Cu3AsTe4 (P-43m), at 0.5 GPa
functional: LDA
volume per atom: 25.8 A^3/atom

ordered Ba0.5Sr0.5FeC3 (Fm-3m), in the BaSrFe2O6 lattice
functional: PBEsol
lowest zone-centre optic mode frequency (negative when imaginary): -237.0 1/cm

ordered AlAs0.4Sb0.6 (R-3m), (11-20) biaxial strain, ε = -3%
functional: PET-OMAD-S (machine-learned potential)
volume per atom: 20.2 A^3/atom

ordered Ba0.75Ca0.25AgSn (C2)
functional: PBEsol
volume per atom: 27.5 A^3/atom

Hg3TeS2 (C2)
functional: PBEsol
volume per atom: 25.9 A^3/atom

ordered Al0.5Ga0.5As0.5Sb0.5 (Cc)
functional: r2SCAN-L
E_f: -0.36 eV per atom

SrCaSn4Se6 (C2/m)
functional: optB86b-vdW
volume per atom: 27.7 A^3/atom

LuOs2Si2 (I4/mmm)
functional: LDA+U+SOC
density of states N(E) averaged over approximately E_F ± 0.4 eV: 0.572 states/eV per atom